skutterudite RhP$_{3}$ was studied in r2SCAN, where its states at the Fermi level equals 0.052 per eV per atom.
Within r2SCAN, FrLiLa2O4 [Cmcm] is found to have a distance to the next valence band of 0.00 eV.
Within HSE06, C10H20O2Si [P-1] is found to have a calculated band gap of 6.75 eV.
Within r²SCAN shifted to the HSE06 gap, NaTlS$_{2}$O$_{7}$ [P$\bar{1}$] is found to have an onset of direct absorption at 1 per μm of 6.45 eV, a calculated onset above band gap of 0.14 eV, an onset of direct absorption at 10 per μm of 6.83 eV, a direct absorption at 589 nm of 0.00 per μm and an efficiency of an ideal solar cell 0.5 μm thick by direct absorption of 0.0 %.
Within r2SCAN, monoclinic Cu$_{2}$GeS$_{3}$ [Cc] is found to have a bulk modulus of 82 GPa.
Within r2SCAN, Zr$_{4}$Co$_{2}$In$_{5}$ [P2/m] is found to have an elastic constant (C46) of 2.1 GPa.
MnCuAu5 [P4/mmm] was studied in r2SCAN, where its largest spin moment within a sphere equals 4.39 μB.
WMo [C2/m] was studied in r2SCAN, where its states at the Fermi level per eV per atom of its element (W 5d) equals 0.34 and its states at the Fermi level per eV per atom of its element (Mo 4d) equals 0.41.